DFT results

## hydroxylated α-cristobalite SiO2(101) (single silanols, 4.9 OH/nm²), band of the Hf-O stretch of O bonded to Hf and Sn (one mode per cell) at the reacting site after the step Sn-O-H* + HfCl4 → Sn-O-HfCl3* + HCl (earlier: SnCl4 binds at O-H and loses Cl as HCl, then H2O replaces the grafted group's Cl with OH, releasing HCl (three times)), 1.6 nm² cell
r2SCAN+rVV10 results
remark: the product may have lower forms
mean length of the stretching bonds: 1.978 Å
Cartesian force constant between the bond's two atoms (along the bond): 15.9 eV/Å²